First-principles data

| formula | method | result |
|---|---|---|
| chemisorbed O on 1 ML of Pt on Ir-covered Re(0001) strained by +3.5% | BEEF-vdW (Quantum ESPRESSO) | O adsorption energy at 1/4 ML -0.994 eV; O adsorption energy from 1/4 to 1/2 ML -0.513 eV; O adsorption energy from 1/2 to 1 ML 0.354 eV; upright O vibration at 1/4 ML 398 cm⁻¹ |
| O* on strained Pt(111) (ε = -2.2%) | PET-MAD (a learned potential) | O adsorption energy at 1/4 ML -1.94 eV; O adsorption energy from 1/4 to 1/2 ML -1.10 eV; O adsorption energy from 1/2 to 1 ML 0.229 eV; upright O vibration at 1/4 ML 478 cm⁻¹ |
| oxygen on Nb(110) at +8% strain | PET-MAD (a learned potential) | O adsorption energy at 1/4 ML -6.16 eV; O adsorption energy from 1/4 to 1/2 ML -5.89 eV; O adsorption energy from 1/2 to 1 ML -5.22 eV; upright O vibration at 1/4 ML 457 cm⁻¹ |
| O* on strained Mg(0001) (ε = -1%) | PET-MAD (a learned potential) | O adsorption energy at 1/4 ML -5.55 eV; O adsorption energy from 1/4 to 1/2 ML -5.78 eV; O adsorption energy from 1/2 to 1 ML -5.75 eV; upright O vibration at 1/4 ML 267 cm⁻¹ |
| oxygen adsorbed on Cu(111) with a subsurface Zn layer | r2SCAN (VASP) | O adsorption energy at 1/4 ML -2.05 eV; O adsorption energy from 1/4 to 1/2 ML -0.476 eV; O adsorption energy from 1/2 to 1 ML 1.22 eV; change in work function at 1/4 ML 0.91 eV; upright O vibration at 1/4 ML 470 cm⁻¹ |
| oxygen on Y(0001) | r2SCAN (VASP, four layers) | O adsorption energy at 1/4 ML -6.66 eV; change in work function at 1/4 ML 0.13 eV; upright O vibration at 1/4 ML 191 cm⁻¹ |
| O* on strained Ir(111) (ε = +3%) | BEEF-vdW (Quantum ESPRESSO) | O adsorption energy at 1/4 ML -1.58 eV; O adsorption energy from 1/4 to 1/2 ML -1.34 eV; O adsorption energy from 1/2 to 1 ML -0.739 eV; change in work function at 1/4 ML 0.25 eV; upright O vibration at 1/4 ML 375 cm⁻¹ |
| O* on strained Mo(110) (ε = +2%) | the mean of r2SCAN and BEEF-vdW | O adsorption energy at 1/4 ML -4.30 eV; O adsorption energy from 1/4 to 1/2 ML -4.02 eV; O adsorption energy from 1/2 to 1 ML -3.50 eV; change in work function at 1/4 ML 0.022 eV; upright O vibration at 1/4 ML 468 cm⁻¹; energy of swapping the top two layers under oxygen 0.00 eV/atom |
| oxygen on a monolayer of Pt on Ir(111) at +2% strain | HSE06 (VASP) | O adsorption energy at 1/4 ML -0.774 eV; O adsorption energy from 1/4 to 1/2 ML -0.356 eV; O adsorption energy from 1/2 to 1 ML 0.899 eV; change in work function at 1/4 ML 0.60 eV |
| oxygen on a monolayer of W on Ru on Mo(110) | PET-MAD (a learned potential) | O adsorption energy at 1/4 ML -5.69 eV; O adsorption energy from 1/4 to 1/2 ML -5.02 eV; O adsorption energy from 1/2 to 1 ML -4.61 eV; upright O vibration at 1/4 ML 490 cm⁻¹ |
| oxygen on a monolayer of Pd on Pt(111) | r2SCAN (VASP) | O adsorption energy at 1/4 ML -1.43 eV; O adsorption energy from 1/4 to 1/2 ML -0.939 eV; O adsorption energy from 1/2 to 1 ML 0.352 eV; change in work function at 1/4 ML 0.57 eV |
| oxygen on a monolayer of Al on Ru(0001) at +3% strain | r2SCAN (our DFT code) | O adsorption energy at 1/4 ML -4.58 eV; O adsorption energy from 1/4 to 1/2 ML -4.68 eV; change in work function at 1/4 ML 0.33 eV; upright O vibration at 1/4 ML 474 cm⁻¹ |